DFT results

amorphous In-Ga-Zn oxide (In:Ga:Zn = 2:1:3), O atom (of a hydroxyl; neighbours Ga at 2.00 Å (which has 5 O), Zn at 2.04 Å (4 O), In at 2.35 Å (6 O); H at 0.974 Å; 0.97 Å from the defect) at interstitial H (charge +1; as a hydroxyl; nearest metals Ga at 2.4 Å, In at 2.5 Å, Zn at 2.6 Å, Zn at 2.7 Å and In at 3.2 Å)
functional: r²SCAN with a full core hole
remark: such values missed their lab check; a learned potential made the glass; includes a lasting rearrangement of the glass
shift in the O K-edge absorption threshold with respect to the same atom without the defect: 1.50 eV
shift of the intensity-weighted mean energy of the O K-edge absorption vs. the same atom with the defect absent: 0.96 eV

CH3OH(ads) → CH3O(ads) + H(ads) on Ru(10-15) at a C2H5 precoverage of 5.9 nm⁻², surface cell area 1.35 nm²
functional: harmonic transition-state theory on rev-vdW-DF2
remark: this method missed its lab check on clean surfaces' barriers; the layer rearranges into a higher form than its reference, and a lower one may exist; the layer rearranges into a lower form than its reference; the layer has a lower arrangement that the search missed; the search may have missed a lower arrangement of the layer
common logarithm of the rate constant of the back reaction in s⁻¹ per site, at 300 °C and unit coverages: 5.4